Cs2RbHgF5 (space group #25) / r2SCAN meta-GGA / mass density: 5.13 g cm⁻³ / E_hull (compound itself excluded from the hull): 28 meV atom⁻¹ / E_coh: 3.26 eV atom⁻¹
Cu2Mg4TiO8 (space group #139) / r²SCAN+rVV10 / V/N: 10 Å³/atom
NdAlH6 (space group #148) / r2SCAN meta-GGA (remark: 4f levels left out) / computed energy band gap: 2.6 eV
Hg3MnS2F6 (space group P-3m1) / r²SCAN+rVV10 (remark: the magnetic order is undecided) / magnetic moment: 0.0 Bohr magnetons per atom
Ag2YBiS4 (space group #166) / r2SCAN meta-GGA / mass density: 6.10 g cm⁻³ / E_hull (compound itself excluded from the hull): 21 meV atom⁻¹ / E_coh: 3.92 eV atom⁻¹
orthorhombic NaNH2 / HSE06 hybrid DFT / computed energy band gap: 3.3 eV
BaMnSbF (space group #129) / r²SCAN+U / magnetic moment: 0.0 Bohr magnetons per atom
KNa4BaSb3 (space group #123) / r²SCAN+rVV10 / mass density: 3.82 g cm⁻³ / E_coh: 2.46 eV atom⁻¹
U5Ru6Ge6 (space group #229) / GGA-PBE / enthalpy of formation: -0.3 eV atom⁻¹
BaRh2PbSb (space group #107) / r2SCAN meta-GGA / computed energy band gap: 0.0 eV
LaAlSiH (space group I41md) / r2SCAN meta-GGA / mass density: 4.65 g cm⁻³ / E_hull (compound itself excluded from the hull): 37 meV atom⁻¹ / E_coh: 4.21 eV atom⁻¹ / total DOS at the Fermi energy: 0.45 per eV per atom
Zr6FeIn2 (space group #189) / GGA-PBE / magnetic moment: 0.0 Bohr magnetons per atom
Ra2FeMoO6 (space group #166) / r2SCAN meta-GGA / enthalpy of formation: -2.5 eV atom⁻¹
SrYNI2 (space group #12) / r²SCAN+rVV10 / V/N: 30 Å³/atom
KMnTe2 (space group #119) / GGA-PBE / mass density: 4.31 g cm⁻³ / E_hull (compound itself excluded from the hull): 118 meV atom⁻¹ / E_coh: 2.85 eV atom⁻¹ / total DOS at the Fermi energy: 0.40 per eV per atom
MoC (space group #194) / r2SCAN meta-GGA / enthalpy of formation: 0.0 eV atom⁻¹ [measured: MoC (phase not stated): formation enthalpy -2 kcal/mol (298 K)]